Calculated properties

CsRbCdSnTe4 (#43), temperature: 300 / r2SCAN+rVV10 / lattice thermal conductivity along c at 300 K by the Boltzmann equation in r2SCAN: 0.23 W/(m K)
K2HgZn2GeTe6 (#15), temperature: 300 / DFT (r2SCAN) / lattice thermal conductivity along c at 300 K by the Boltzmann equation in r2SCAN: 0.19 W/(m K)